Computed values

Formula	Symmetry	Case	Functional	Remark	Result	lab value
SnSiO₄	P2₁	at 3 GPa	DFT (PBE)	-	theoretical band gap 2.38 eV	-
nickel antimonide NiSb	Fm3̄m	-	DFT (PBE)	-	density of states within about 0.2 eV of the Fermi level 0.659 states/eV per atom; mean Fermi velocity 8.603 10⁵ m/s; energy relative to the P63/mmc structure 269.9 meV/atom	-
titanium niobium vanadium silicide Ti₂NbVSi₈	Pmm2	-	DFT (PBE)	-	density of states within about 0.4 eV of the Fermi level 0.442 states/eV per atom	-
indium aluminum oxide InAl₃O₆	R32	R3-ordered, unlike-pair fraction 38%	DFT-LDA	doubtful: it includes the strain energy of another functional's geometry	energy relative to the R3 order with 50% unlike pairs 10.79 meV/atom	-
Cu2HgSnS4	I-4	-	DFT (PBE)	-	density 5.422 g/cm³; mean distance to the nearest neighbour 2.372 Å; lattice constant a 5.593 Å; lattice constant c 11.25 Å; mean distance from the Hg site to its 4 nearest neighbours 2.594 Å	Cu2HgSnS4 (tetragonal, I-42m): density 5.56 g/cm³
MoWSe4	P-3m1	-	GFN1-xTB (tight binding)	-	hole mass (harmonic mean over directions) 0.781 m_e	-
Sn₄Ge₃Si₃	Imm2	-	revTPSS	doubtful	density of states within about 0.2 eV of the Fermi level 0.075 states/eV per atom	-
ZnCd₅S₅Se	P2	+3% uniaxial deformation along [001], cell otherwise fixed	HSE06@PBE	-	theoretical band gap 1.83 eV	-
rubidium rhenium oxide RbReO₄	I4₁/a	-	PET-MAD-S 1.6 (machine-learned potential)	-	volume 18.5 Å³/atom	-
CePbCuO4	I4mm	-	DFT (PBEsol)	-	volume 14.1 Å³/atom	-
Cd₂AuAg intermetallic	Fm3̄m	-	DFT-LDA	-	density of states within about 0.2 eV of the Fermi level 0.239 states/eV per atom; mean Fermi velocity 14.79 10⁵ m/s	-
LuSi₂NbO₈	I4̄m2	-3% (001) biaxial strain	HSE06@PBE	-	theoretical smallest direct gap 5.417 eV	-